Calculated properties

r2SCAN gives a single interstitial Ir atom in a-MgSiO3 (charge -1, mean over cells' lowest sites) (remark: this method missed its lab check; a learned potential made the glass) a distance from Ir to its nearest neighbor of 2.04 Å.

r2SCAN predicts that a single interstitial Ir atom in a-In2O3 (charge -1, mean over cells' lowest sites) (remark: this method missed its lab check; a learned potential made the glass) has a distance from Ir to its nearest neighbor of 2.00 Å.